First-principles data

* monoclinic YAlTe$_{2}$ [Pm]: LDA formation energy from the elements -1.00 eV atom⁻¹